Calculated properties

Calculations on tetragonal MnCu₈ (space group I4/mmm) with r²SCAN+SOC yield an orbital moments (spins along c, Mn) of 0.009 μB and an orbital moments (spins along a, Mn) of 0.010 μB.

With r²SCAN+SOC, we obtain for hexagonal Y₆CrBi₂ (space group P6̄2m) an orbital moments (spins along c, Cr) of -0.020 μB, an orbital moments (spins along c, Bi) of 0.006 μB, an orbital moments (spins along a, Cr) of -0.027 μB and an orbital moments (spins along a, Bi) of 0.008 μB.

Calculations on tetragonal TiNiRhSn (space group I4̄m2) with r²SCAN+SOC yield an orbital moments (spins along c, Rh) of 0.017 μB, an orbital moments (spins along c, Sn) of 0.003 μB, an orbital moments (spins along a, Rh) of 0.009 μB and an orbital moments (spins along a, Sn) of -0.001 μB.

With r²SCAN+SOC, we obtain for orthorhombic Ni₂RuPt₃ (space group Cmmm) an orbital moments (spins along a, Ru) of 0.063 μB and an orbital moments (spins along c, Ru) of 0.046 μB.